We ran rev-vdW-DF2//r2SCAN+rVV10 on the reaction [C4H11O2Si]* + Mo(CO)6 → [C4H11O2Si]Mo(CO)5* + CO at a full inhibitor layer of butyltrihydroxysilane (bound by Si(nBu)(OH)3 + H* → SiC4H11O2* + H2O; 2.8 per nm²) on a-SiO₂ with a surface OH coverage of 4.1 per nm² (1.45 nm² periodic slab model) (remark: not checked against measurements; one patch of a glass that a learned potential made; the separated products may be too high; the slab has a lower form) and found that its energy of the separated products relative to the separated reactants is 0.50 eV. When a surface Ru atom (bonded to H and 9 Ru, and to C of the adsorbate; level with the adsorbate-free surface's top heavy atom; one of 2 alike) beside intact adsorbed C2H4 on adsorbate-free Ru (0001) facet (surface coverage 0.99 nm⁻²) is calculated with RPBE ΔSCF on r2SCAN+rVV10 geometries, the Fermi-referenced Ru 3d5/2 XPS binding energy calibrated to a single measured peak is 279.76 eV and the Ru 3d5/2 core-level shift with respect to the substrate line is -0.24 eV. When the second intermediate in the aqueous cleavage of the Si-N bond of Si(OSiH3)(NH2)2-NHSiH3 (a cluster model of silicon oxynitride) by water (3 further explicit waters, in pure water, associative path; at this point: adduct) is calculated with B3LYP-D4/C-PCM, the Si–N_LG distance (LG: leaving group) is 1.989 Å. When the reaction CCHC* → CHC* + C* on Rh(111) precovered with 4.0 CO per nm² (periodic surface cell of 1.01 square nanometres) is calculated with r2SCAN+rVV10//rev-vdW-DF2 (remark: the same calculation in rev-vdW-DF2 missed its lab check on clean surfaces' barriers; the slab's lower magnetic state isn't used), the activation energy (E_a) relative to the adsorbed reactant state is 1.25 eV, the reverse activation barrier from the separately adsorbed products is 1.21 eV and the TS energy shift, covered minus clean surface, gas-referenced is 0.20 eV. We ran DFT-PBEsol on polar orthorhombic HfO₂ (space group 29) with cation-site Nd at 6.25% and compensating O vacancies on 1.56% of the O sublattice ((111) film, equibiaxial strain +2%, one SQS realization, cell contents Hf₃₀Nd₂O₆₃) (remark: not checked against measurements) and found that its lattice constant a is 5.296 Å, its unit-cell edge b is 5.086 Å and its c-axis lattice parameter is 5.112 Å. When the reaction NH2* + H* → NH3(g) (recombinative desorption) at two neighbouring top atoms (In-NH2 and Ga-H) on otherwise H-covered GaN(0001) (H on three top atoms in four, 1.05 nm² cell) is calculated with r2SCAN+rVV10 (remark: not checked against measurements; the surface rearranged as it relaxed), the reaction energy ΔE_r to the isolated products is 2.18 eV, the E_rxn, adsorbed final state, no desorption is 0.28 eV and the product desorption energy is 1.90 eV. When a vacancy of C next to a vacancy of C in 4H-SiC [P63mc] (4H polytype, charge +1, spin 1/2, on the hexagonal site of C and the quasi-cubic site of C, about Cs symmetry, nucleus: Si with 4 C at 1.88 to 1.90 Å, 3.05 Å from the atom with the most spin, mean of 2 alike) is calculated with hybrid DFT (HSE06) (remark: the isotropic part lacks core polarization), the isotropic hyperfine interaction with the ²⁹Si nucleus is -19.7 MHz and the anisotropic ²⁹Si hyperfine constant b (A∥ = a + 2b) is -2.44 MHz. When S_Al substitution at the Σ3 (112)[11̄0] STGB in CsCl-type NiAl (solute coverage 2.49 atoms/nm²) is calculated with r2SCAN + Landauer transport (remark: this method missed its lab check on pure metals' clean boundaries; may not be converged), the solute-induced increase in specific grain boundary resistance is 0.37 fΩ m², the AR is 0.660 fΩ m², the mean electron reflectivity is 40.9 % and the conductance per area from the Landauer formula is 0.6188 ×10¹⁵ S/m². We ran HSE06 on r2SCAN geometries on an O atom (bonded to 1 In and 2 Ga; 3.44 Å from the defect) at an O vacancy holding one H (charge +1; as H on metal; the missing O was bonded to 1 Ga and 3 Zn; nearest metals Ga at 1.8 Å, Zn at 2.1 Å, Zn at 2.3 Å, Zn at 2.8 Å and Zn at 2.9 Å) in amorphous InGaZnO₄ generated with a cooling rate of 270 K/ps (remark: such values missed their lab check; a learned potential made the glass) and found that its ¹⁷O quadrupole coupling C_Q (eQV_zz/h) is 4.62 MHz. When wurtzite GaN with Gd on 33.3% of the cation sites ((0001) film at -3% biaxial strain, one quasi-random Ga32Gd16N48 cell, single domain) is calculated with DFT (r2SCAN) (remark: not checked against measurements), the elastic constant C11 is 226 GPa, the elastic constant C12 is 124 GPa, the elastic constant C13 is 119 GPa, the elastic constant C33 is 267 GPa and the elastic constant C44 is 37 GPa. We ran RPBE//rev-vdW-DF2 on the surface step CH₂CO* + O* → CHCO* + OH* on the (111) face of iridium (remark: not checked against measurements) and found that its Δ_rE for separately adsorbed species is -0.15 eV. We ran PBEsol + Boltzmann transport with a constant mean free path on SrGa₂ [P6/mmm] (structure optimized with r2SCAN) (remark: the same calculation in r2SCAN missed its lab check; the mean Hall coefficient's sign depends on the scattering that is assumed; so anisotropic that a polycrystal's value can lie far from the mean) and found that its ordinary low-field Hall coefficient R_H for B ∥ a at 295 K (negative for electrons) is -4.29 ×10⁻¹⁰ m³/C, its normal Hall coefficient at 295 K in a weak magnetic field parallel to c (negative for n-type conduction) is 9.72 ×10⁻¹⁰ m³/C and its directional mean of the ordinary Hall coefficient for ω_cτ ≪ 1 at 295 K (R_H < 0 for electrons) is 0.382 ×10⁻¹⁰ m³/C. When the etch step CCl4(g) → CCl3 (on 2 Pd) + Cl (on 3 Pd), where the CCl3 is held only through its Cl, with no bond from its C to the surface (CCl4 breaking its C-Cl bond) on Pd(111) at zero adsorbate coverage (in-plane supercell area: 1.05 nm2) is calculated with transition-state theory on rev-vdW-DF2//r2SCAN+rVV10 (remark: not checked against measurements; a barrierless path may exist; its electronic state is in doubt), the log10 k (k in s⁻¹) at 25 °C, starting from the adsorbed state is 10.9, the log10 k (k in s⁻¹) at 250 °C, starting from the adsorbed state is 11.6 and the log10 k (k in s⁻¹) at 600 °C, starting from the adsorbed state is 12.0. We ran r2SCAN with semicore states on an In atom (bonded to 5 O at 2.04 to 2.20 Å) in amorphous indium gallium zinc oxide with an atomic ratio of In:Ga:Zn = 2:3:1 (non-defective cell, melt-quench realization 1) (remark: such values missed their lab check, which had only other elements; a learned potential made the glass) and found that its ¹¹⁵In quadrupolar coupling constant C_Q is 295 MHz. When a shorted capacitor of tetragonal (P4mm) PbTiO3 (001) between SrO-ended SrRuO3(001) electrodes (17 cation planes thick, ending in TiO2, cubic perovskite SrRuO3 strained to fit the film, abrupt single-domain model, with Hf in place of all the outermost cations at its top interface, polarized toward the top interface) is calculated with LDA on r2SCAN+rVV10 geometries (remark: the same calculation in HSE06 missed its lab check; sensitive to spin; a band edge is near the Fermi level in r2SCAN+rVV10, so carriers may spill into the film), the electron Schottky barrier height with polarization pointing away from the interface is 1.24 eV, the electron injection barrier at the electrode to which the polarization points is -0.14 eV, the E_F − E_V at the interface that the polarisation points away from is 0.31 eV and the hole injection barrier at the electrode to which the polarization points is 1.69 eV. We ran a mean-field microkinetic model on RPBE//rev-vdW-DF2 (worse than guessing on published processes) on thermal ALD of IrSi on Si-terminated IrSi(011) (axes b < a < c) from IrF6, then SiH3CH3 (doses: 10 Pa for 2 s then 100 Pa for 10 s, with 5 s purges) (remark: this model missed its lab check; depends on steps whose barriers are unknown; some by-products' volatility is assumed; saturation is unsure, as dense layers rebuild the surface; self-limited growth, off the film's composition) and found that its net growth per cycle (GPC) of Ir at 100 °C is 1.0 atoms/nm² and its net growth per cycle (GPC) of Si at 100 °C is 0.00 atoms/nm².